Relaxed structures from a DFT study of the reaction N-TaCl4* + H → N-TaCl3* + HCl (ligand's removal by a hydrogen atom; following N-H* + TaCl5 → N-TaCl4* + HCl; the grafted Ta is bonded to one N of the surface) on θ-TaN(0001), with a full layer of NH in the places of the next N

They can include metastable forms and reference structures, such as a clean host or a free molecule. Learned potentials proposed many of the starting structures, and made any amorphous part.

A slab (H12N48Ta48), relaxed in r2SCAN+rVV10 with the first 36 atoms held:
108
Lattice="10.1499 0 0 -5.0749 8.79 0 0 0 25" pbc="T T F"
Ta 0 0 6
Ta 5.075 0 6
Ta 2.537 1.465 6
Ta 7.612 1.465 6
Ta 0 2.93 6
Ta 5.075 2.93 6
Ta -2.537 4.395 6
Ta 2.537 4.395 6
Ta 0 5.86 6
Ta 5.075 5.86 6
Ta -2.537 7.325 6
Ta 2.537 7.325 6
N 3.383 0 7.44
N 8.458 0 7.44
N 0.846 1.465 7.44
N 5.921 1.465 7.44
N -1.692 2.93 7.44
N 3.383 2.93 7.44
N 0.846 4.395 7.44
N 5.921 4.395 7.44
N -1.692 5.86 7.44
N 3.383 5.86 7.44
N -4.229 7.325 7.44
N 0.846 7.325 7.44
Ta 0 0 8.88
Ta 5.075 0 8.88
Ta 2.537 1.465 8.88
Ta 7.612 1.465 8.88
Ta 0 2.93 8.88
Ta 5.075 2.93 8.88
Ta -2.537 4.395 8.88
Ta 2.537 4.395 8.88
Ta 0 5.86 8.88
Ta 5.075 5.86 8.88
Ta -2.537 7.325 8.88
Ta 2.537 7.325 8.88
N 3.383 0 10.314
N 8.458 0 10.313
N 0.846 1.465 10.313
N 5.921 1.465 10.313
N -1.692 2.93 10.313
N 3.383 2.93 10.314
N 0.846 4.395 10.314
N 5.921 4.395 10.313
N -1.692 5.86 10.313
N 3.383 5.86 10.314
N -4.229 7.325 10.313
N 0.846 7.325 10.313
Ta 0 0 11.77
Ta 5.075 0 11.77
Ta 2.537 1.465 11.77
Ta 7.612 1.465 11.77
Ta 0 2.93 11.77
Ta 5.075 2.93 11.77
Ta -2.537 4.395 11.77
Ta 2.538 4.395 11.77
Ta 0 5.86 11.77
Ta 5.075 5.86 11.77
Ta -2.537 7.325 11.77
Ta 2.538 7.325 11.77
N 3.384 0 13.174
N 8.458 0 13.174
N 0.845 1.465 13.174
N 5.92 1.465 13.174
N -1.692 2.93 13.174
N 3.384 2.929 13.174
N 0.846 4.395 13.174
N 5.921 4.396 13.174
N -1.692 5.86 13.174
N 3.384 5.86 13.174
N -4.229 7.326 13.174
N 0.846 7.325 13.174
Ta 5.076 0 14.637
Ta 10.148 0 14.637
Ta 2.536 1.465 14.637
Ta 7.612 1.465 14.637
Ta 0 2.93 14.637
Ta 5.075 2.932 14.637
Ta -2.537 4.394 14.637
Ta 2.537 4.395 14.638
Ta 0 5.86 14.637
Ta 5.076 5.862 14.637
Ta -2.536 7.325 14.638
Ta 2.538 7.324 14.637
N 3.383 0.002 15.87
N 8.458 0.001 15.87
N 0.847 1.464 15.87
N 5.92 1.465 15.87
N -1.692 2.93 15.87
N 3.384 2.929 15.87
N 0.846 4.394 15.87
N 5.921 4.395 15.87
N -1.691 5.86 15.87
N 3.384 5.86 15.87
N -4.229 7.325 15.87
N 0.845 7.324 15.87
H 3.384 0.002 16.881
H 8.457 0 16.882
H 0.848 1.463 16.882
H 5.917 1.465 16.882
H 3.385 2.925 16.881
H 8.457 2.928 16.882
H 0.846 4.394 16.882
H 5.92 4.394 16.882
H -1.695 5.86 16.882
H 3.385 5.858 16.882
H -4.227 7.326 16.882
H 0.845 7.327 16.881

A slab (Cl4H11N48Ta49, net moment 0.6 μB), relaxed in r2SCAN+rVV10 with the first 36 atoms held:
112
Lattice="10.1499 0 0 -5.0749 8.79 0 0 0 25" pbc="T T F"
Ta 0 0 6
Ta 5.075 0 6
Ta 2.537 1.465 6
Ta 7.612 1.465 6
Ta 0 2.93 6
Ta 5.075 2.93 6
Ta -2.537 4.395 6
Ta 2.537 4.395 6
Ta 0 5.86 6
Ta 5.075 5.86 6
Ta -2.537 7.325 6
Ta 2.537 7.325 6
N 3.383 0 7.44
N 8.458 0 7.44
N 0.846 1.465 7.44
N 5.921 1.465 7.44
N -1.692 2.93 7.44
N 3.383 2.93 7.44
N 0.846 4.395 7.44
N 5.921 4.395 7.44
N -1.692 5.86 7.44
N 3.383 5.86 7.44
N -4.229 7.325 7.44
N 0.846 7.325 7.44
Ta 0 0 8.88
Ta 5.075 0 8.88
Ta 2.537 1.465 8.88
Ta 7.612 1.465 8.88
Ta 0 2.93 8.88
Ta 5.075 2.93 8.88
Ta -2.537 4.395 8.88
Ta 2.537 4.395 8.88
Ta 0 5.86 8.88
Ta 5.075 5.86 8.88
Ta -2.537 7.325 8.88
Ta 2.537 7.325 8.88
N 3.383 -0.001 10.316
N 8.457 0.001 10.316
N 0.846 1.464 10.313
N 5.921 1.465 10.317
N 3.384 2.929 10.314
N 8.458 2.929 10.317
N 0.845 4.395 10.312
N 5.922 4.393 10.316
N -1.692 5.859 10.316
N 3.384 5.861 10.313
N -4.228 7.324 10.314
N 0.845 7.326 10.314
Ta 5.071 0.003 11.771
Ta 2.536 1.468 11.768
Ta 7.611 1.465 11.774
Ta 0.003 2.93 11.769
Ta 5.074 2.93 11.774
Ta -2.534 4.391 11.772
Ta 2.536 4.396 11.762
Ta 0.002 5.859 11.769
Ta 5.077 5.856 11.767
Ta -2.536 7.323 11.77
Ta 2.535 7.324 11.765
Ta 5.074 8.788 11.767
N 3.384 0.006 13.173
N 0.844 1.465 13.175
N 5.909 1.473 13.187
N -1.682 2.925 13.181
N 3.376 2.937 13.165
N 0.851 4.394 13.169
N 5.921 4.384 13.18
N -1.68 5.858 13.179
N 3.385 5.862 13.168
N 0.834 7.323 13.175
N 5.919 7.318 13.172
N 3.386 8.789 13.17
Ta 5.043 0.012 14.649
Ta 2.538 1.5 14.645
Ta 0.013 2.928 14.642
Ta -2.502 4.386 14.648
Ta 2.538 4.423 14.638
Ta 5.069 5.845 14.634
Ta 0.017 5.859 14.637
Ta -2.516 7.314 14.64
Ta 2.53 7.309 14.627
Ta 5.056 8.776 14.63
Ta 7.623 1.467 14.65
Ta 5.033 2.939 14.659
N 5.955 4.396 15.844
N -1.725 8.781 15.841
N 0.838 1.421 15.854
N 5.928 1.471 15.868
N 8.455 2.916 15.865
N 3.333 2.959 15.944
N -1.684 5.857 15.872
N 3.412 5.897 15.859
N -4.214 7.323 15.855
N 0.85 7.348 15.853
N 3.37 8.788 15.858
N 0.924 4.289 16.011
H 0.455 4.854 16.731
H 8.444 0.005 16.872
H 3.319 0.071 16.856
H 0.731 1.34 16.862
H 5.905 1.487 16.883
H -1.641 2.913 16.879
H 5.9 4.39 16.86
H -1.745 5.892 16.883
H 3.433 6.065 16.86
H -4.205 7.333 16.869
H 0.904 7.339 16.868
Ta 2.401 3.522 17.577
Cl 1.686 5.692 18.532
Cl 3.056 1.466 18.605
Cl 0.3 2.832 18.599
Cl 4.399 4.294 18.598

A slab (Cl4H11N48Ta49, net moment 0.9 μB), relaxed in r2SCAN+rVV10 with the first 36 atoms held:
112
Lattice="10.1499 0 0 -5.0749 8.79 0 0 0 25" pbc="T T F"
Ta 0 0 6
Ta 5.075 0 6
Ta 2.537 1.465 6
Ta 7.612 1.465 6
Ta 0 2.93 6
Ta 5.075 2.93 6
Ta -2.537 4.395 6
Ta 2.537 4.395 6
Ta 0 5.86 6
Ta 5.075 5.86 6
Ta -2.537 7.325 6
Ta 2.537 7.325 6
N 3.383 0 7.44
N 8.458 0 7.44
N 0.846 1.465 7.44
N 5.921 1.465 7.44
N -1.692 2.93 7.44
N 3.383 2.93 7.44
N 0.846 4.395 7.44
N 5.921 4.395 7.44
N -1.692 5.86 7.44
N 3.383 5.86 7.44
N -4.229 7.325 7.44
N 0.846 7.325 7.44
Ta 0 0 8.88
Ta 5.075 0 8.88
Ta 2.537 1.465 8.88
Ta 7.612 1.465 8.88
Ta 0 2.93 8.88
Ta 5.075 2.93 8.88
Ta -2.537 4.395 8.88
Ta 2.537 4.395 8.88
Ta 0 5.86 8.88
Ta 5.075 5.86 8.88
Ta -2.537 7.325 8.88
Ta 2.537 7.325 8.88
N 8.458 0 10.313
N 0.845 1.465 10.314
N 5.92 1.465 10.315
N -1.693 2.931 10.315
N 3.384 2.93 10.313
N 0.845 4.396 10.315
N 5.923 4.395 10.316
N -1.692 5.86 10.316
N 3.384 5.86 10.314
N -4.227 7.325 10.315
N 0.845 7.324 10.315
N -1.693 8.789 10.315
Ta 0.002 0.001 11.765
Ta 2.536 1.465 11.767
Ta 7.61 1.465 11.768
Ta -0.003 2.935 11.766
Ta 5.077 2.929 11.767
Ta -2.534 4.398 11.777
Ta 2.537 4.397 11.765
Ta -0.005 5.86 11.775
Ta 5.08 5.86 11.766
Ta -2.534 7.322 11.776
Ta 2.537 7.323 11.767
Ta -0.002 8.785 11.769
N 8.453 0 13.17
N 0.85 1.471 13.164
N 5.923 1.46 13.169
N 3.38 2.93 13.17
N 8.449 2.936 13.179
N 0.845 4.401 13.171
N 5.932 4.392 13.177
N -1.693 5.86 13.187
N 3.388 5.861 13.168
N -4.219 7.328 13.173
N 0.843 7.318 13.177
N -1.7 8.784 13.18
Ta 0.016 0.006 14.624
Ta 2.512 1.472 14.634
Ta 7.586 1.459 14.636
Ta 5.093 2.924 14.631
Ta -0.002 2.961 14.632
Ta 2.526 4.403 14.626
Ta 5.106 5.862 14.63
Ta 2.526 7.318 14.632
Ta -0.003 8.758 14.638
Ta -2.532 4.394 14.671
Ta -0.003 5.86 14.669
Ta -2.532 7.327 14.669
N 0.874 4.384 15.841
N 5.886 7.345 15.834
N 3.378 0.044 15.86
N 0.821 1.471 15.853
N 5.896 1.458 15.858
N 3.397 2.935 15.851
N 8.468 2.887 15.86
N 5.886 4.386 15.853
N 3.412 5.859 15.85
N 0.873 7.329 15.86
N 3.399 8.787 15.853
N -1.7 5.856 16.103
H 5.809 7.356 16.845
H 8.497 0.001 16.866
H 3.431 0.098 16.871
H 0.809 1.453 16.866
H 5.888 1.476 16.872
H 8.466 2.814 16.871
H 3.416 2.935 16.865
H 0.912 4.327 16.853
H 5.817 4.342 16.863
H 3.432 5.854 16.864
H 0.885 7.405 16.871
Ta -1.722 5.823 17.971
Cl 7.255 3.886 18.698
Cl -0.554 7.761 18.687
Cl 0.151 4.677 18.838
Cl -3.607 6.955 18.834

A slab (Cl4H11N48Ta49, net moment 0.8 μB), relaxed in r2SCAN+rVV10 with the first 36 atoms held:
112
Lattice="10.1499 0 0 -5.0749 8.79 0 0 0 25" pbc="T T F"
Ta 0 0 6
Ta 5.075 0 6
Ta 2.537 1.465 6
Ta 7.612 1.465 6
Ta 0 2.93 6
Ta 5.075 2.93 6
Ta -2.537 4.395 6
Ta 2.537 4.395 6
Ta 0 5.86 6
Ta 5.075 5.86 6
Ta -2.537 7.325 6
Ta 2.537 7.325 6
N 3.383 0 7.44
N 8.458 0 7.44
N 0.846 1.465 7.44
N 5.921 1.465 7.44
N -1.692 2.93 7.44
N 3.383 2.93 7.44
N 0.846 4.395 7.44
N 5.921 4.395 7.44
N -1.692 5.86 7.44
N 3.383 5.86 7.44
N -4.229 7.325 7.44
N 0.846 7.325 7.44
Ta 0 0 8.88
Ta 5.075 0 8.88
Ta 2.537 1.465 8.88
Ta 7.612 1.465 8.88
Ta 0 2.93 8.88
Ta 5.075 2.93 8.88
Ta -2.537 4.395 8.88
Ta 2.537 4.395 8.88
Ta 0 5.86 8.88
Ta 5.075 5.86 8.88
Ta -2.537 7.325 8.88
Ta 2.537 7.325 8.88
N 8.459 0 10.313
N 0.845 1.465 10.315
N 5.92 1.465 10.315
N -1.693 2.931 10.315
N 3.383 2.93 10.313
N 0.845 4.396 10.316
N 5.922 4.395 10.315
N -1.692 5.86 10.316
N 3.384 5.859 10.314
N -4.227 7.325 10.316
N 0.845 7.323 10.315
N -1.693 8.789 10.315
Ta 0.002 0 11.769
Ta 2.534 1.465 11.766
Ta 7.611 1.465 11.765
Ta -0.002 2.935 11.768
Ta 5.076 2.93 11.765
Ta -2.535 4.399 11.775
Ta 2.537 4.396 11.769
Ta -0.004 5.86 11.776
Ta 5.08 5.86 11.768
Ta -2.535 7.322 11.776
Ta 2.539 7.322 11.766
Ta -0.003 8.785 11.765
N 0.846 1.471 13.168
N 5.922 1.463 13.162
N 3.379 2.931 13.17
N 8.45 2.936 13.176
N 0.843 4.402 13.18
N 5.931 4.391 13.176
N -1.691 5.861 13.187
N 3.389 5.861 13.17
N -4.22 7.327 13.181
N 0.844 7.316 13.174
N -1.701 8.784 13.174
N 3.383 8.786 13.171
Ta 2.506 1.47 14.63
Ta 7.596 1.469 14.626
Ta 5.088 2.927 14.626
Ta -0.003 2.962 14.636
Ta 2.527 4.402 14.636
Ta 5.105 5.865 14.635
Ta 2.545 7.303 14.629
Ta -5.062 8.785 14.635
Ta -0.012 8.762 14.627
Ta -2.533 4.399 14.667
Ta 0 5.862 14.671
Ta -2.534 7.327 14.671
N 3.394 0.048 15.839
N 5.904 1.449 15.845
N 8.45 2.886 15.839
N 5.894 4.367 15.841
N 0.876 7.356 15.842
N 8.454 0.006 15.851
N 0.82 1.472 15.858
N 3.396 2.925 15.852
N 0.865 4.387 15.873
N 3.406 5.851 15.858
N 5.901 7.339 15.871
N -1.689 5.867 16.104
H 8.448 0.02 16.864
H 3.418 0.118 16.85
H 0.821 1.47 16.871
H 5.904 1.454 16.858
H 8.481 2.819 16.85
H 3.418 2.914 16.866
H 0.908 4.333 16.885
H 5.82 4.367 16.852
H 3.415 5.858 16.872
H 5.827 7.344 16.882
H 0.926 7.406 16.854
Ta -1.674 5.88 17.973
Cl 6.283 5.406 18.736
Cl -1.164 3.713 18.774
Cl 0.509 6.358 18.762
Cl -2.179 8.042 18.797

A slab (Cl4H11N48Ta49, net moment 0.8 μB), relaxed in r2SCAN+rVV10 with the first 36 atoms held:
112
Lattice="10.1499 0 0 -5.0749 8.79 0 0 0 25" pbc="T T F"
Ta 0 0 6
Ta 5.075 0 6
Ta 2.537 1.465 6
Ta 7.612 1.465 6
Ta 0 2.93 6
Ta 5.075 2.93 6
Ta -2.537 4.395 6
Ta 2.537 4.395 6
Ta 0 5.86 6
Ta 5.075 5.86 6
Ta -2.537 7.325 6
Ta 2.537 7.325 6
N 3.383 0 7.44
N 8.458 0 7.44
N 0.846 1.465 7.44
N 5.921 1.465 7.44
N -1.692 2.93 7.44
N 3.383 2.93 7.44
N 0.846 4.395 7.44
N 5.921 4.395 7.44
N -1.692 5.86 7.44
N 3.383 5.86 7.44
N -4.229 7.325 7.44
N 0.846 7.325 7.44
Ta 0 0 8.88
Ta 5.075 0 8.88
Ta 2.537 1.465 8.88
Ta 7.612 1.465 8.88
Ta 0 2.93 8.88
Ta 5.075 2.93 8.88
Ta -2.537 4.395 8.88
Ta 2.537 4.395 8.88
Ta 0 5.86 8.88
Ta 5.075 5.86 8.88
Ta -2.537 7.325 8.88
Ta 2.537 7.325 8.88
N 8.459 0 10.313
N 0.845 1.465 10.315
N 5.92 1.465 10.315
N -1.693 2.931 10.315
N 3.383 2.93 10.313
N 0.845 4.396 10.315
N 5.923 4.395 10.315
N -1.692 5.86 10.316
N 3.384 5.86 10.313
N -4.227 7.325 10.316
N 0.845 7.324 10.315
N -1.693 8.789 10.315
Ta 0.002 0.001 11.767
Ta 2.535 1.465 11.768
Ta 7.611 1.465 11.767
Ta -0.003 2.935 11.769
Ta 5.076 2.929 11.765
Ta -2.534 4.398 11.776
Ta 2.537 4.397 11.767
Ta -0.005 5.86 11.774
Ta 5.079 5.86 11.766
Ta -2.534 7.322 11.777
Ta 2.537 7.323 11.765
Ta -0.003 8.785 11.766
N 8.455 0 13.169
N 0.848 1.47 13.169
N 5.924 1.459 13.165
N 3.378 2.93 13.17
N 8.449 2.936 13.18
N 0.843 4.401 13.177
N 5.931 4.393 13.173
N -1.693 5.86 13.187
N 3.388 5.859 13.167
N -4.218 7.328 13.177
N 0.844 7.319 13.172
N -1.701 8.784 13.179
Ta 0.018 0.007 14.632
Ta 2.511 1.47 14.636
Ta 7.587 1.458 14.634
Ta 5.091 2.923 14.624
Ta -0.003 2.962 14.638
Ta 2.525 4.402 14.632
Ta 5.106 5.859 14.631
Ta 2.526 7.318 14.626
Ta -0.001 8.759 14.632
Ta -2.532 4.393 14.67
Ta -0.003 5.86 14.669
Ta -2.532 7.327 14.671
N 5.886 4.376 15.834
N 3.412 5.861 15.85
N 0.875 7.336 15.841
N 3.393 0.043 15.861
N 0.821 1.471 15.858
N 5.896 1.459 15.852
N 3.399 2.932 15.852
N 8.454 2.887 15.86
N 0.873 4.392 15.86
N 5.886 7.335 15.852
N 3.396 8.786 15.851
N -1.699 5.864 16.103
H 5.807 4.365 16.845
H 3.39 0.115 16.872
H 0.812 1.454 16.872
H 5.883 1.479 16.865
H 8.507 2.833 16.871
H 3.421 2.929 16.865
H 0.885 4.314 16.871
H 3.432 5.864 16.864
H 0.912 7.39 16.853
H 5.817 7.379 16.863
H 3.415 8.786 16.864
Ta -1.722 5.897 17.971
Cl -0.554 3.959 18.688
Cl -2.896 7.832 18.7
Cl 6.543 4.764 18.834
Cl 0.15 7.045 18.837

A slab (Cl4H11N48Ta49, net moment 1 μB), relaxed in r2SCAN+rVV10 with the first 36 atoms held:
112
Lattice="10.1499 0 0 -5.0749 8.79 0 0 0 27.5" pbc="T T F"
Ta 0 0 6
Ta 5.075 0 6
Ta 2.537 1.465 6
Ta 7.612 1.465 6
Ta 0 2.93 6
Ta 5.075 2.93 6
Ta -2.537 4.395 6
Ta 2.537 4.395 6
Ta 0 5.86 6
Ta 5.075 5.86 6
Ta -2.537 7.325 6
Ta 2.537 7.325 6
N 3.383 0 7.44
N 8.458 0 7.44
N 0.846 1.465 7.44
N 5.921 1.465 7.44
N -1.692 2.93 7.44
N 3.383 2.93 7.44
N 0.846 4.395 7.44
N 5.921 4.395 7.44
N -1.692 5.86 7.44
N 3.383 5.86 7.44
N -4.229 7.325 7.44
N 0.846 7.325 7.44
Ta 0 0 8.88
Ta 5.075 0 8.88
Ta 2.537 1.465 8.88
Ta 7.612 1.465 8.88
Ta 0 2.93 8.88
Ta 5.075 2.93 8.88
Ta -2.537 4.395 8.88
Ta 2.537 4.395 8.88
Ta 0 5.86 8.88
Ta 5.075 5.86 8.88
Ta -2.537 7.325 8.88
Ta 2.537 7.325 8.88
N 8.458 0 10.312
N 0.845 1.466 10.314
N 5.92 1.465 10.315
N -1.693 2.931 10.315
N 3.384 2.93 10.314
N 0.845 4.396 10.315
N 5.922 4.394 10.315
N -1.692 5.86 10.315
N 3.384 5.859 10.314
N -4.227 7.325 10.315
N 0.845 7.324 10.315
N -1.692 8.789 10.316
Ta 0.001 0.001 11.765
Ta 2.536 1.465 11.768
Ta 7.61 1.465 11.768
Ta -0.002 2.935 11.766
Ta 5.077 2.928 11.768
Ta -2.534 4.398 11.776
Ta 2.538 4.396 11.766
Ta -0.004 5.86 11.775
Ta 5.081 5.86 11.766
Ta -2.534 7.322 11.776
Ta 2.538 7.324 11.766
Ta -0.002 8.785 11.769
N 8.454 -0.001 13.17
N 0.847 1.472 13.166
N 5.921 1.459 13.17
N 3.381 2.929 13.17
N 8.448 2.937 13.179
N 0.845 4.401 13.172
N 5.931 4.393 13.177
N -1.692 5.86 13.187
N 3.391 5.862 13.167
N -4.221 7.328 13.173
N 0.845 7.318 13.177
N -1.7 8.783 13.18
Ta 0.013 0.007 14.624
Ta 2.513 1.47 14.633
Ta 7.587 1.461 14.634
Ta 5.092 2.921 14.632
Ta -0.003 2.961 14.633
Ta 2.53 4.404 14.627
Ta 5.109 5.864 14.632
Ta 2.532 7.315 14.631
Ta -0.004 8.757 14.638
Ta -2.534 4.395 14.67
Ta 0 5.86 14.669
Ta -2.533 7.326 14.67
N 0.876 4.383 15.841
N 5.887 7.347 15.835
N 3.379 0.044 15.86
N 8.47 0.001 15.853
N 0.824 1.473 15.854
N 5.901 1.456 15.859
N 3.397 2.932 15.852
N 8.467 2.888 15.86
N 5.884 4.384 15.854
N 3.407 5.856 15.853
N 0.876 7.329 15.86
N -1.698 5.856 16.103
H 5.806 7.358 16.846
H 8.487 0.007 16.866
H 3.433 0.1 16.87
H 0.814 1.457 16.867
H 5.894 1.47 16.873
H 8.463 2.815 16.871
H 3.411 2.932 16.865
H 0.916 4.326 16.853
H 5.812 4.339 16.864
H 3.422 5.851 16.866
H 0.889 7.406 16.871
Ta -1.721 5.826 17.971
Cl 7.256 3.889 18.698
Cl -0.551 7.764 18.685
Cl 0.149 4.674 18.837
Cl -3.602 6.965 18.835

A slab (Cl3H11N48Ta49), relaxed in r2SCAN+rVV10 with the first 36 atoms held:
111
Lattice="10.1499 0 0 -5.0749 8.79 0 0 0 27.5" pbc="T T F"
Ta 0 0 6
Ta 5.075 0 6
Ta 2.537 1.465 6
Ta 7.612 1.465 6
Ta 0 2.93 6
Ta 5.075 2.93 6
Ta -2.537 4.395 6
Ta 2.537 4.395 6
Ta 0 5.86 6
Ta 5.075 5.86 6
Ta -2.537 7.325 6
Ta 2.537 7.325 6
N 3.383 0 7.44
N 8.458 0 7.44
N 0.846 1.465 7.44
N 5.921 1.465 7.44
N -1.692 2.93 7.44
N 3.383 2.93 7.44
N 0.846 4.395 7.44
N 5.921 4.395 7.44
N -1.692 5.86 7.44
N 3.383 5.86 7.44
N -4.229 7.325 7.44
N 0.846 7.325 7.44
Ta 0 0 8.88
Ta 5.075 0 8.88
Ta 2.537 1.465 8.88
Ta 7.612 1.465 8.88
Ta 0 2.93 8.88
Ta 5.075 2.93 8.88
Ta -2.537 4.395 8.88
Ta 2.537 4.395 8.88
Ta 0 5.86 8.88
Ta 5.075 5.86 8.88
Ta -2.537 7.325 8.88
Ta 2.537 7.325 8.88
N 3.385 0.001 10.315
N 0.846 1.466 10.314
N 5.921 1.464 10.314
N -1.691 2.928 10.315
N 3.383 2.931 10.316
N 0.846 4.396 10.316
N 5.92 4.395 10.312
N -1.691 5.86 10.313
N 3.382 5.86 10.317
N 0.846 7.324 10.316
N 5.92 7.324 10.312
N 3.383 8.788 10.315
Ta 0.001 0 11.769
Ta 2.537 1.465 11.768
Ta 7.612 1.465 11.768
Ta 0 2.933 11.77
Ta 5.076 2.93 11.769
Ta 2.538 4.395 11.773
Ta 7.611 4.396 11.762
Ta -0.001 5.86 11.774
Ta 5.077 5.86 11.768
Ta -2.539 7.324 11.762
Ta 2.539 7.325 11.773
Ta 0.001 8.787 11.77
N 8.467 0 13.18
N 0.839 1.461 13.177
N 5.915 1.469 13.177
N -1.693 2.936 13.171
N 3.392 2.93 13.18
N 0.841 4.402 13.185
N 5.922 4.398 13.17
N -1.701 5.86 13.162
N 3.395 5.86 13.185
N -4.228 7.322 13.17
N 0.842 7.317 13.185
N -1.694 8.784 13.172
Ta 0.006 0.001 14.634
Ta 2.548 1.446 14.638
Ta 7.623 1.484 14.638
Ta -0.02 2.934 14.642
Ta 5.081 2.929 14.634
Ta 7.613 4.382 14.635
Ta 5.063 5.86 14.647
Ta -2.538 7.338 14.635
Ta -0.02 8.786 14.642
Ta 2.561 4.396 14.652
Ta -0.053 5.86 14.664
Ta 2.561 7.324 14.652
N 3.394 0.02 15.847
N -1.681 2.911 15.848
N 0.858 1.478 15.868
N 5.934 1.451 15.868
N 3.381 2.932 15.869
N 0.862 4.393 15.865
N 3.363 5.86 15.862
N 0.862 7.329 15.864
N 3.379 8.788 15.869
N 5.956 4.428 16.005
N -1.67 5.861 15.956
N -4.194 7.292 16.005
H 5.586 3.863 16.778
H 5.584 7.858 16.777
H 5.948 1.398 16.88
H 0.873 1.532 16.88
H 3.32 2.935 16.881
H -1.707 2.976 16.864
H 0.851 4.411 16.879
H 3.455 5.859 16.88
H 0.85 7.31 16.878
H -1.708 8.744 16.863
H 3.32 8.785 16.881
Ta -3.166 5.861 17.199
Cl 4.927 5.864 18.631
Cl -2.33 4.161 18.657
Cl -2.323 7.557 18.657

A slab (Cl3H11N48Ta49, net moment 0.8 μB), relaxed in r2SCAN+rVV10 with the first 36 atoms held:
111
Lattice="10.1499 0 0 -5.0749 8.79 0 0 0 27.5" pbc="T T F"
Ta 0 0 6
Ta 5.075 0 6
Ta 2.537 1.465 6
Ta 7.612 1.465 6
Ta 0 2.93 6
Ta 5.075 2.93 6
Ta -2.537 4.395 6
Ta 2.537 4.395 6
Ta 0 5.86 6
Ta 5.075 5.86 6
Ta -2.537 7.325 6
Ta 2.537 7.325 6
N 3.383 0 7.44
N 8.458 0 7.44
N 0.846 1.465 7.44
N 5.921 1.465 7.44
N -1.692 2.93 7.44
N 3.383 2.93 7.44
N 0.846 4.395 7.44
N 5.921 4.395 7.44
N -1.692 5.86 7.44
N 3.383 5.86 7.44
N -4.229 7.325 7.44
N 0.846 7.325 7.44
Ta 0 0 8.88
Ta 5.075 0 8.88
Ta 2.537 1.465 8.88
Ta 7.612 1.465 8.88
Ta 0 2.93 8.88
Ta 5.075 2.93 8.88
Ta -2.537 4.395 8.88
Ta 2.537 4.395 8.88
Ta 0 5.86 8.88
Ta 5.075 5.86 8.88
Ta -2.537 7.325 8.88
Ta 2.537 7.325 8.88
N 3.385 0.002 10.311
N 8.457 0 10.316
N 0.845 1.466 10.314
N 5.922 1.465 10.316
N -1.692 2.929 10.316
N 3.384 2.931 10.316
N 0.846 4.395 10.316
N 5.92 4.394 10.316
N -1.691 5.858 10.312
N 3.383 5.859 10.316
N 0.847 7.325 10.316
N 5.918 7.324 10.311
Ta 0.001 0.001 11.766
Ta 2.536 1.464 11.766
Ta 7.613 1.464 11.775
Ta -0.002 2.934 11.772
Ta 5.074 2.926 11.773
Ta -2.539 4.396 11.768
Ta 2.538 4.394 11.775
Ta 0 5.862 11.768
Ta 5.075 5.857 11.771
Ta -2.539 7.327 11.752
Ta 2.541 7.324 11.773
Ta 0.003 8.788 11.771
N 8.469 0.001 13.178
N 5.918 1.45 13.184
N 0.843 1.47 13.181
N -1.693 2.941 13.182
N 3.377 2.922 13.178
N 0.837 4.401 13.183
N 5.92 4.396 13.185
N -1.696 5.868 13.157
N 3.398 5.854 13.185
N 0.846 7.326 13.185
N 5.921 7.323 13.168
N -1.69 8.789 13.168
Ta 0.015 0.005 14.634
Ta 7.63 1.45 14.648
Ta 2.525 1.454 14.634
Ta -0.006 2.939 14.649
Ta 5.051 2.908 14.644
Ta -2.533 4.431 14.643
Ta 2.541 4.374 14.647
Ta -0.032 5.874 14.644
Ta 2.569 7.335 14.644
Ta -2.555 7.356 14.595
Ta 5.086 5.853 14.657
Ta 0.002 8.777 14.658
N 5.919 4.351 15.848
N 0.885 7.305 15.848
N 8.473 -0.001 15.879
N 0.844 1.468 15.865
N 5.937 1.468 15.876
N 3.376 2.917 15.878
N 8.435 2.937 15.869
N 0.85 4.418 15.869
N 3.373 5.847 15.875
N -1.719 5.908 15.944
N -4.147 7.248 16.031
N -1.666 8.681 16.031
H 3.179 0.624 16.713
H 5.481 7.814 16.712
H 8.416 0.036 16.889
H 0.847 1.463 16.88
H 5.944 1.482 16.889
H 3.372 2.985 16.889
H 8.395 2.979 16.881
H 5.949 4.358 16.862
H 0.835 4.472 16.881
H 3.356 5.847 16.889
H 0.863 7.28 16.863
Ta -2.355 7.011 17.383
Cl 1.659 0.059 18.635
Cl 6.73 5.422 18.738
Cl -0.447 7.134 18.739
